[r2SCAN] ordoñezite (ZnSb2O6): magnetization M = 0.00 Bohr magnetons per atom
[r2SCAN] Cs2ZrO8P2 (Pnma, #62): magnetization M = 0.00 Bohr magnetons per atom